Simulation summary

formula  case  theory  nuclear quadrupole coupling constant (NQCC) of gallium-69 [MHz]  net spin within the atom's Voronoi cell [electrons]
gallium(III) nitride (GaN)  Ge_Ga–Ca_Ga pair, charge +1, spin 1/2, about C1 symmetry, nucleus: Ga with 4 N at 1.93 to 1.95 Å, 3.37 Å from the atom with the most spin  DD-PBE0 on HSE06 geometries  -3.89  -0.002